First-principles data

initially bare Si(100), with buckled dimers (p(2×2)), after adsorbing 3.4 HBr per nm², 1.18 nm² cell / r2SCAN+rVV10 / ⟨q_Bader⟩ before modification, surface Si sites taking up 1 added Br: -0.35 e / mean QTAIM (Bader) atomic charge of surface Si in the modified surface, 1 added Br attached: 0.54 e / mean interatomic distance, prior to modification, along the Si–Si back bonds that stay intact, for surface Si binding 1 added Br: 2.334 angstrom / avg. Si-Si back bond length, modified surface, intact bonds, surface Si with 1 added Br: 2.373 angstrom
atomic H adsorbed on bare CoSi2(111), ending in a Si-Co-Si trilayer, coverage 0.91 per nm² / vdW-DF2 (remark: not checked against measurements) / adsorption energy (negative if bound): -2.62 eV / E(adsorbate/surface) − E(surface) − ½E(H₂): -0.17 eV
α-cristobalite SiO2(101) with 4.9 single silanols per nm², reaction aniline → NHPh* + H* (by N-H scission, opening one of the surface's Si-O bonds), 1.63 nm² cell, gas at 10 Pa / transition-state theory on rev-vdW-DF2//r2SCAN+rVV10 (remark: this method missed its lab check on sticking probabilities; the product can fall back, so it assumes a further step that takes 1 s; with estimated vibrations) / log10(r_net / s⁻¹) per site at 150 °C, competing reactions neglected: -23.5 / log10(r_net / s⁻¹) per site at 250 °C, competing reactions neglected: -21.8 / log10(r_net / s⁻¹) per site at 350 °C, competing reactions neglected: -20.6 / log10(r_net / s⁻¹) per site at 450 °C, competing reactions neglected: -19.8
gaseous SnCl4(OMe2), name: tetrachloro(dimethyl ether)tin / binary-encounter-Bethe (BEB) theory on Hartree-Fock orbitals with an ωB97M-V threshold (remark: not checked against measurements) / maximum total electron ionization cross section σ_max: 21.9 Å² / peak position of the electron-impact ionization cross section: 74 eV
pseudomorphic V/Ta(100) / PBEsol (remark: the same calculation in r2SCAN+rVV10 missed its lab check on wetting; the program warned about an electronic state) / first-layer binding energy per atom with respect to isolated gas-phase atoms (positive if bound): 5.94 eV
gaseous SiCl2(OH)2⁻, doublet, anion of: dichlorodihydroxysilane / ωB97X-D3(BJ) / Si partial atomic charge (Hirshfeld): 0.23 e / lowest Hirshfeld partial charge on any Cl atom: -0.46 e / highest Hirshfeld charge on any Cl atom: -0.30 e / Hirshfeld charge on each OH ligand: -0.23 e / integrated spin density on the Si atom (Hirshfeld partitioning): 0.62 / Hirshfeld spin population on each Cl atom: 0.14
substitutional Ge_(1−x)Sn_x (Fd-3m, x = 3.12%, [Sn] = 1.4×10²¹ cm⁻³), periodic array of neutral dopants, at the undoped r2SCAN lattice, no spin-orbit coupling, conduction band edge taken at L / TASK on r2SCAN geometries (remark: not checked against measurements) / no. of free carriers per dopant (host conduction or valence band): 0.00
splitting of Al(C₂H₅)Cl* into AlCl* + C₂H₅* on the mixed aluminum/rhodium-terminated RhAl(110) surface / optB88-vdW//rev-vdW-DF2 (remark: the same calculation in rev-vdW-DF2 missed its lab check) / barrier height from the adsorbed reactant to the transition state: 0.57 eV